Computed values

| formula | method | remark | result |
|---|---|---|---|
| crystalline WC on amorphous Al2O3 | r2SCAN meta-GGA | a learned potential made the glass | vacuum WF of the gate electrode with the dielectric removed 4.216 eV; W_sep (unrelaxed) 1.093 J m-2 |
| AgCa on amorphous Al2O3 | r2SCAN meta-GGA | a learned potential made the glass | vacuum WF of the gate electrode with the dielectric removed 2.738 eV; W_sep (unrelaxed) 2.131 J m-2 |
| Cd₃Rh/amorphous HfO₂ interface | r2SCAN meta-GGA | a learned potential made the glass | vacuum WF of the gate electrode with the dielectric removed 3.793 eV; W_sep (unrelaxed) 0.702 J m-2 |
| crystalline Ru₃Ir/amorphous HfO₂ interface, interfacial oxygen 2 nm⁻² | r2SCAN meta-GGA | a learned potential made the glass | vacuum WF of the gate electrode with the dielectric removed 5.659 eV; W_sep (unrelaxed) 2.012 J m-2 |
| largely disordered PtTi/amorphous HfSiO₄ interface, interfacial oxygen 2 nm⁻² | r2SCAN meta-GGA | a learned potential made the glass | vacuum WF of the gate electrode with the dielectric removed 3.881 eV; W_sep (unrelaxed) 2.506 J m-2 |
| largely disordered AuBa/amorphous HfO₂ interface | r2SCAN meta-GGA | a learned potential made the glass | vacuum WF of the gate electrode with the dielectric removed 2.415 eV; W_sep (unrelaxed) 2.190 J m-2 |
| crystalline Ta3WC4 on amorphous HfO2 with 4.5 O/nm² between them | r2SCAN meta-GGA | a learned potential made the glass | vacuum WF of the gate electrode with the dielectric removed 6.804 eV |
| crystalline VWN₂/amorphous Al₂O₃ interface, interfacial oxygen 7 nm⁻² | r2SCAN meta-GGA | a learned potential made the glass | vacuum WF of the gate electrode with the dielectric removed 6.287 eV |
| crystalline Ru₃Nb/amorphous HfO₂ interface, interfacial oxygen 4.5 nm⁻² | r2SCAN meta-GGA | a learned potential made the glass | vacuum WF of the gate electrode with the dielectric removed 5.328 eV; W_sep (unrelaxed) 2.589 J m-2 |
| crystalline Ti3HfN4 on amorphous HfSiO4 with 7 O/nm² between them | r2SCAN meta-GGA | a learned potential made the glass | vacuum WF of the gate electrode with the dielectric removed 5.273 eV |
| crystalline NbAlN₂/amorphous Al₂O₃ interface, interfacial oxygen 2 nm⁻² | r2SCAN meta-GGA | a learned potential made the glass | vacuum WF of the gate electrode with the dielectric removed 4.553 eV; W_sep (unrelaxed) 3.537 J m-2 |
| crystalline MoScN₂/amorphous Al₂O₃ interface, interfacial oxygen 2 nm⁻² | r2SCAN meta-GGA | a learned potential made the glass | vacuum WF of the gate electrode with the dielectric removed 4.576 eV; W_sep (unrelaxed) 3.078 J m-2 |